Computed values

Crystal; Space group; System; Theory; Remark; Formation energy [eV]
Nb2ScMgN4; No. 10; neutral vacant Sc site (VSc), 32-atom simulation cell, with respect to the elemental phases; SevenNet-0 (machine-learned potential); -; 4.19
PdBaP; No. 187; neutral Ba-on-Pd antisite (BaPd), 24-atom simulation cell, with respect to the elemental phases; WC; doubtful: it includes the strain energy of another functional's geometry; 1.75
NbTiCN; No. 99; neutral vacant Nb site (VNb) (next to 1 C and 5 N), 32-atom simulation cell, with respect to the elemental phases; OFR2; doubtful: it includes the strain energy of another functional's geometry; 2.50
Cu3Au-type Ir3Sc; -; neutral Sc-on-Ir antisite (ScIr), 32-atom cell, Sc-rich growth conditions; PBEsol; -; -0.91